Computed values

tetragonal P42/nmc ZrO2 with Sr substituting 3.12% of the cation sites and charge-compensating vacancies on 1.56% of the O sites, no applied stress, one SQS realization with cell contents Zr31SrO63; r2SCAN+rVV10; ECN(Sr) 6.9; mean bond length at Sr sites 2.439 Å; ECN(Zr) 6.6; mean bond length at Zr sites 2.152 Å; ECN(O) 3.3; mean bond length at O sites 2.155 Å
tetragonal (P42/nmc) Hf0.5Zr0.5O2 with Sr on 6.25% of the cation sites and compensating vacancies on 3.12% of the O sites, clamped to the polar phase's (111) plane at 0% biaxial strain, in its own lowest orientation, one quasi-random Hf15Zr15Sr2O62 cell; r2SCAN+rVV10 (remark: the tetragonal cell is distorted, and is tetragonal only on average); ECN(Sr) 7.3; mean bond length at Sr sites 2.495 Å; ECN(Hf) 6.7; mean bond length at Hf sites 2.134 Å; ECN(Zr) 6.7; mean bond length at Zr sites 2.155 Å
Sr-substituted polar orthorhombic ZrO2 with Sr on 3.12% of cation sites and 1.56% of the O sites vacant to compensate it, (001) thin film under -3% biaxial strain, one quasirandom Zr31SrO63 supercell; r2SCAN+rVV10; ECN(Sr) 6.2; mean bond length at Sr sites 2.425 Å; ECN(Zr) 6.7; mean bond length at Zr sites 2.120 Å; ECN(O) 3.4; mean bond length at O sites 2.120 Å
TiO2 in the rutile structure with Sr on 1 of the Ti sites and 1 O site left vacant in 16 formula units, lowest-energy arrangement identified, zero stress, space group Cm (No. 8); r2SCAN+rVV10 (remark: not checked against measurements; the rutile cell is partly reconstructed; the rutile cell can't hold a distortion that may lower it); effective co-ordination number of strontium 5.1; maximum strontium offset with respect to its site in the ideal structure 0.90 Å; maximum oxygen offset with respect to its site in the ideal structure 0.23 Å
anatase TiO2 supercell of 8 formula units with 1 Ti replaced by Sr and 2 H added interstitially, most stable configuration found, fully relaxed cell, P2 symmetry; r2SCAN+rVV10 (remark: not checked against measurements); effective co-ordination number of strontium 5.9; maximum strontium offset with respect to its site in the ideal structure 0.16 Å; maximum oxygen offset with respect to its site in the ideal structure 1.00 Å; average distance from H to its bonded neighbors 0.974 Å; shortest H–X bond (X = any bonded atom) 0.974 Å; effective co-ordination number of hydrogen 1
Sr-substituted polar orthorhombic HfO2 with Sr on 3.12% of cation sites and 1.56% of the O sites vacant to compensate it, (111) thin film under -3% biaxial strain, one quasirandom Hf31SrO63 supercell; r2SCAN+rVV10; ECN(Sr) 6.2; mean bond length at Sr sites 2.411 Å; ECN(Hf) 6.7; mean bond length at Hf sites 2.106 Å; ECN(O) 3.4; mean bond length at O sites 2.107 Å
Ba-substituted perovskite SrTiO3 (7 Ba on Sr sites per 8 formula units), one special quasirandom structure, stress-free, space group R3m; r2SCAN+rVV10 (remark: not checked against measurements); effective co-ordination number of strontium 11.7; maximum strontium offset with respect to its site in the ideal structure 0.13 Å; average distance from Ti to its bonded neighbors 1.954 Å; shortest Ti–X bond (X = any bonded atom) 1.875 Å; effective co-ordination number of titanium 5.3; maximum titanium offset with respect to its site in the ideal structure 0.19 Å
Ruddlesden-Popper Sr3Ti2O7 with 1 Sr replaced by K and 1 Ti replaced by Ta per 2 formula units, lowest arrangement found, stress-free, space group Amm2; r2SCAN+rVV10 (remark: not checked against measurements); effective co-ordination number of strontium 10.0; maximum strontium offset with respect to its site in the ideal structure 0.08 Å; average distance from Ti to its bonded neighbors 1.949 Å; shortest Ti–X bond (X = any bonded atom) 1.843 Å; effective co-ordination number of titanium 5.8; maximum titanium offset with respect to its site in the ideal structure 0.11 Å